First-principles data

With r2SCAN, we obtain for a neutral Ti interstitial in half-Heusler TiPtGe in F-43m (48-atom cell) (remark: doubtful: the moment doesn't fit the electron count, so bands are partly filled on this k-mesh) a net spin magnetic moment per cell of 2.286 μ_B and a largest local spin magnetic moment μ_spin of 1.077 μ_B.

With PBE+D3, we obtain for a neutral Al vacancy defect in GaAlAs2 in P3m1 (under -0.8% of biaxial strain in the (0001) plane, 36-atom cell) (remark: doubtful) a net spin magnetic moment per cell of 0.007 μ_B and a largest local spin magnetic moment μ_spin of 0.001 μ_B.

With AM05, we obtain for substitutional Mn on the Li site in Li2PNO6 in R32 (1 in 8) (remark: doubtful: the moment doesn't fit the electron count, so bands are partly filled on this k-mesh) a net spin magnetic moment per cell of 4.593 μ_B and a largest local spin magnetic moment μ_spin of 4.408 μ_B.

Calculations on substitutional C on the N site in Li5NCl2 in R-3m (1 in 4) with r2SCAN yield a net spin magnetic moment per cell of 1 μ_B and a largest local spin magnetic moment μ_spin of 0.456 μ_B.

With PBEsol, we obtain for a neutral Al vacancy in GaAlN2 in C222 (under -1.5% of biaxial strain in the (110) plane ({100} on the underlying cubic axes), 32-atom cell) a net spin magnetic moment per cell of 3 μ_B and a largest local spin magnetic moment μ_spin of 0.420 μ_B.

Calculations on Sn substituting for As (site 2 of 2) in Al8P3As2Sb3 in P3m1 (1 in 6) with r2SCAN (remark: doubtful) yield a net spin magnetic moment per cell of 0.181 μ_B and a largest local spin magnetic moment μ_spin of 0.034 μ_B.

Calculations on a neutral F vacancy defect (site 2 of 2) in ferruccite (NaBF4) in Cmcm (36-atom cell) with PBEsol yield a net spin magnetic moment per cell of 1 μ_B and a largest local spin magnetic moment μ_spin of 0.132 μ_B.

With PBEsol, we obtain for substitutional C on the N site (next to 3 Si) in Ge3Si3N8 in R3 (1 in 16) a net spin magnetic moment per cell of 1 μ_B and a largest local spin magnetic moment μ_spin of 0.368 μ_B.

Calculations on substitutional Cd on the Ga site in In2GaAlN4 in I-4 (1 in 4) with PBEsol+D3(BJ) (remark: doubtful) yield a net spin magnetic moment per cell of 0.333 μ_B and a largest local spin magnetic moment μ_spin of 0.055 μ_B.

Calculations on a neutral Co vacancy defect in shandite-type Co3Sn2S2 (28-atom cell) with PBE yield a net spin magnetic moment per cell of 0.998 μ_B and a largest local spin magnetic moment μ_spin of 0.181 μ_B.

With r2SCAN+D3(BJ)-ATM, we obtain for Cl substituting for O (4-fold site) in Na4SeSO8 in F222 (1 in 16) a net spin magnetic moment per cell of 1 μ_B and a largest local spin magnetic moment μ_spin of 0.216 μ_B.

Calculations on a neutral Si vacancy (site 1 of 2) in SiO2 in P21 (36-atom cell) with optB88-vdW yield a net spin magnetic moment per cell of 3.999 μ_B and a largest local spin magnetic moment μ_spin of 0.765 μ_B.

Calculations on a neutral Ge vacancy defect in GeSi3 in P3m1 (36-atom cell) with r2SCAN (remark: doubtful) yield a net spin magnetic moment per cell of 0.500 μ_B and a largest local spin magnetic moment μ_spin of 0.170 μ_B.

Calculations on V substituting for W (site 1 of 3) in W3MoO12 in P4 (1 in 6) with PBE (remark: doubtful: the moment doesn't fit the electron count, so bands are partly filled on this k-mesh) yield a net spin magnetic moment per cell of 0.573 μ_B and a largest local spin magnetic moment μ_spin of 0.108 μ_B.

Calculations on a neutral Y vacancy defect (site 2 of 2) in YScAlN3 in P1 (24-atom cell) with LDA (remark: doubtful: the moment doesn't fit the electron count, so bands are partly filled on this k-mesh) yield a net spin magnetic moment per cell of 1.71 μ_B and a largest local spin magnetic moment μ_spin of 0.360 μ_B.

Calculations on a neutral N self-interstitial in La2NCl3 in Ibam (24-atom cell) with PBEsol yield a net spin magnetic moment per cell of 1 μ_B and a largest local spin magnetic moment μ_spin of 0.262 μ_B.

With PBEsol, we obtain for substitutional S on the Cl site in CsRbCl2 in P4/mmm (1 in 16) a net spin magnetic moment per cell of 0.998 μ_B.

With PBE+D3(BJ), we obtain for a neutral Be vacancy defect (4-fold site) in BaBe3O4 in P-62c (64-atom cell) a net spin magnetic moment per cell of 2 μ_B and a largest local spin magnetic moment μ_spin of 0.270 μ_B.

With r2SCAN, we obtain for substitutional Sb on the Se site in NaCrSe2 in R-3m (1 in 14) a net spin magnetic moment per cell of 20.04 μ_B and a largest local spin magnetic moment μ_spin of 2.990 μ_B.

With PBEsol, we obtain for a neutral In vacancy defect in delafossite CuInO2 in R-3m (28-atom cell) a net spin magnetic moment per cell of 3 μ_B and a largest local spin magnetic moment μ_spin of 0.260 μ_B.

Calculations on substitutional Nb on the Ti site in pyrochlore La2Ti2O7 in Fd-3m (1 in 8) with r2SCAN (remark: doubtful) yield a net spin magnetic moment per cell of 0.991 μ_B.

With PBEsol, we obtain for a neutral Cs vacancy defect in CsRbO in I-4m2 (under -0.5% of biaxial strain in the (001) plane, 24-atom cell) a net spin magnetic moment per cell of 1 μ_B and a largest local spin magnetic moment μ_spin of 0.157 μ_B.

Calculations on a neutral N vacancy defect in Ga4P3N in Amm2 (32-atom cell) with LDA (remark: doubtful) yield a net spin magnetic moment per cell of 0.140 μ_B and a largest local spin magnetic moment μ_spin of 0.004 μ_B.

Calculations on substitutional I on the Se site (site 1 of 3) in InGa3Se3S in P3m1 (1 in 12) with PBE+D3(BJ) (remark: doubtful: the moment doesn't fit the electron count, so bands are partly filled on this k-mesh) yield a net spin magnetic moment per cell of 0.556 μ_B and a largest local spin magnetic moment μ_spin of 0.034 μ_B.

Calculations on substitutional Bi on the Pb site in orthorhombic PbF2 (1 in 8) with r2SCAN yield a net spin magnetic moment per cell of 1 μ_B and a largest local spin magnetic moment μ_spin of 0.533 μ_B.

With WC, we obtain for substitutional C on the N site in Sr2NCl in R-3m (under +1% of biaxial strain in the (0001) plane, 1 in 7) a net spin magnetic moment per cell of 1 μ_B and a largest local spin magnetic moment μ_spin of 0.585 μ_B.

With mBJ, we obtain for As substituting for Se (site 1 of 2) in Ge2SSe3 in C2 (16.7% As) a net spin magnetic moment per cell of 1 μ_B and a largest local spin magnetic moment μ_spin of 0.412 μ_B.

With LAK, we obtain for Y substituting for Zr (site 2 of 2) in HfZr3O8 in I-42m (16.7% Y) a net spin magnetic moment per cell of 1 μ_B and a largest local spin magnetic moment μ_spin of 0.120 μ_B.

With PBEsol, we obtain for a neutral Sn vacancy defect in ZnSnPAs in P3m1 (36-atom cell) (remark: doubtful: the moment doesn't fit the electron count, so bands are partly filled on this k-mesh) a net spin magnetic moment per cell of 0.976 μ_B and a largest local spin magnetic moment μ_spin of 0.228 μ_B.

Calculations on a neutral Li-on-Se antisite in Li3PS2Se2 in P-421m (32-atom cell) with PBE (remark: doubtful) yield a net spin magnetic moment per cell of 0.333 μ_B and a largest local spin magnetic moment μ_spin of 0.057 μ_B.

Calculations on Hg substituting for Al (site 4 of 4) in GaAl2N3 in Cm (1 in 12) with PBEsol yield a net spin magnetic moment per cell of 0.995 μ_B and a largest local spin magnetic moment μ_spin of 0.170 μ_B.

Calculations on a neutral Sb vacancy defect in InAlAsSb in R3m (under -1.2% of biaxial strain in the (0001) plane (on the ordered crystal's own axes), 28-atom cell) with r2SCAN (remark: doubtful) yield a net spin magnetic moment per cell of 1 μ_B.